First-principles data

Q: What does HSE06 give for PtPdAgGa (Cmm2)?
A: The density of states within about 0.4 eV of the Fermi level is 0.231 states/eV per atom.

Q: What does r2SCAN+SOC give for InAl3P2Sb2 (Cm, monoclinic) (remark: doubtful: it includes the strain energy of another functional's geometry)?
A: The formation energy is -0.41 eV/atom.

Task: estimate the PET-OMat-S (machine-learned potential) result for AcSCl (F-43m, cubic).
Answer: lowest optical phonon at the zone centre (negative if imaginary) 144.5 cm⁻¹

Task: estimate the LDA result for MoWRh4Cu2 (Cmmm, orthorhombic) (remark: doubtful: it includes the strain energy of another functional's geometry).
Answer: energy of mixing from WRh2Cu and MoRh2Cu in the I4/mmm structure -0.183 meV/atom

Q: What does PBEsol give for WRuCoCu (Pmmm, orthorhombic)?
A: The lowest optical phonon at the zone centre (negative if imaginary) is 107.2 cm⁻¹.

Q: What does LDA give for CsZnTlCl4 (I4mm, tetragonal)?
A: The elastic constant C13 is 15.75 GPa, the elastic constant C33 is 50.67 GPa, the elastic constant C44 is 0.80 GPa and the Poisson's ratio (Hill average) is 0.390.

Task: estimate the PBEsol result for Sc2InS (R-3m, rhombohedral).
Answer: density of states within about 0.2 eV of the Fermi level 0.485 states/eV per atom, mean Fermi velocity 4.277 10⁵ m/s, shear modulus (Hill average) 45.73 GPa, Young's modulus (Hill average) 115.7 GPa, elastic constant C11 142.2 GPa and elastic constant C12 36.16 GPa

Task: estimate the PET-MAD-S 1.6 (machine-learned potential) result for Ge5SiN8 (R-3m, rhombohedral).
Answer: bulk modulus 244 GPa

Task: estimate the PBEsol result for Zr2Zn2GaSn (P-6m2).
Answer: density of states within about 0.2 eV of the Fermi level 0.300 states/eV per atom, shear modulus (Hill average) 66.28 GPa, Young's modulus (Hill average) 167.0 GPa, elastic constant C11 207.8 GPa, elastic constant C12 80.49 GPa and elastic constant C13 81.42 GPa

Q: What does PBEsol give for Al6PAs3Sb2 (P-4m2)?
A: The transverse speed of sound in a polycrystal is 3.095 km/s and the elastic Debye temperature is 353.7 K.

Q: What does HSE06 give for Cd3HgS2Se2 (R3m) (remark: without LO-TO splitting)?
A: The highest zone-center phonon is 288 cm-1.

Task: estimate the LAK result for Nb2TaRh (P4/mmm, tetragonal).
Answer: volume 17.7 Å³/atom